DFT results

We ran AFQMC on cohesion (against r2SCAN+rVV10) on RbKO (F-43m) and found that its AFQMC correction to E_coh is -0.10 eV per atom.
When Rb4Na2Pd3H6 (C2/m) is calculated with r2SCAN meta-GGA, the volume is 21.0 Å3/atom.
We ran r2SCAN+U on CsMnCl4 (P4/mbm) and found that its largest site-resolved magnetic moment is 3.82 Bohr magnetons, its magnetic polarization J is 0.00 T and its energetic preference for ferromagnetism over the lowest-lying alternative ordering is -4 meV per magnetic atom.
We ran GGA-PBE on BaCrO4 (barium chromium oxide) (P2_1/m) (no spin) and found that its mass per unit volume is 4.36 g cm⁻³ and its cohesive energy of the solid is 5.50 eV per atom. In the lab, BaCrO4 (hashemite, Pnma) shows a density of 4.5 g/cm³.